DFT results

Q: What does rev-vdW-DF2 give for the reaction Co(iPr-amd)2* → Co(iPr-amd)* + iPr-amd* on Co/Si-terminated CoSi2(110) (iPr-amd: N,N'-diisopropylacetamidinate) (remark: the surface itself rearranges; DFT didn't follow the whole path; further bonds break past the saddle)?
A: The Co-N separation at the saddle point for the dissociating bond is 3.02 Å, the modulus of the imaginary harmonic frequency of the transition structure on a rigid slab is 8 cm^-1, the net atomic Bader charges summed over the adsorbate in the transition state is -0.81 e and the E_ZPE(TS) − E_ZPE(IS) is -0.04 eV.